Simulation summary

Cu2HgGeS2Te2 in C2 / r2SCAN meta-GGA / shortest distance from Te to its first shell of neighbours: 2.596 Å / longest distance from Te to its first shell of neighbours: 2.799 Å
RhCuTe4 (rhodium copper telluride) in P2/m / r2SCAN meta-GGA / shortest distance from Te to its first shell of neighbours: 2.580 Å / longest distance from Te to its first shell of neighbours: 3.106 Å
CdZn3Se3Te in Cm / HSE06 hybrid DFT / shortest distance from Te to its first shell of neighbours: 2.603 Å / longest distance from Te to its first shell of neighbours: 2.741 Å
Cd4SeTe3 in Pm / HSE06 hybrid DFT / shortest distance from Te to its first shell of neighbours: 2.814 Å / longest distance from Te to its first shell of neighbours: 2.861 Å
Hf2PtSe3STe2 in Cm / r²SCAN+D3(BJ) / shortest distance from Te to its first shell of neighbours: 2.692 Å / longest distance from Te to its first shell of neighbours: 2.930 Å
ZnCd3SSe2Te in Cm / HSE06 hybrid DFT / shortest distance from Te to its first shell of neighbours: 2.666 Å / longest distance from Te to its first shell of neighbours: 2.817 Å
Au2Ga2Te3Se in C2 / r2SCAN meta-GGA / shortest distance from Te to its first shell of neighbours: 2.644 Å / longest distance from Te to its first shell of neighbours: 2.729 Å
TeSe2 in C2, at 8 GPa / r²SCAN+D3(BJ) (remark: doubtful: two programs disagree under rev-vdW-DF2) / shortest distance from Te to its first shell of neighbours: 2.773 Å / longest distance from Te to its first shell of neighbours: 2.773 Å
AuGeTe4 in C2/m, +2.4% biaxial strain in the (010) plane, other dimensions held / DFT (PBEsol) (remark: doubtful) / shortest distance from Te to its first shell of neighbours: 2.768 Å / longest distance from Te to its first shell of neighbours: 3.411 Å
Pb2Cd2S3Te in Cm / HSE06 hybrid DFT / shortest distance from Te to its first shell of neighbours: 2.884 Å / longest distance from Te to its first shell of neighbours: 3.453 Å
TeSe3O in P1, +2% biaxial strain in the (010) plane / HSE06 hybrid DFT (remark: doubtful: two programs disagree under PBEsol) / shortest distance from Te to its first shell of neighbours: 1.823 Å / longest distance from Te to its first shell of neighbours: 2.675 Å